Formula & Space group & System & Theory & Remark & a$_{iso}$(¹¹⁹Sn) [MHz] & Axial component b of the tin-119 hyperfine tensor (A∥ = A$_{iso}$ + 2b) [MHz] \\
\hline
rutile SnO2 & P42/mnm & Nb on Sn's site next to Zn on Sn's site, charge 0, spin 1/2, about Cs symmetry, nucleus: Sn with 6 O at 2.01 to 2.14 Å, 2.14 Å from the atom with the most spin & PBEsol on HSE06 geometries & the isotropic part lacks core polarization & 162 & 3.59 \\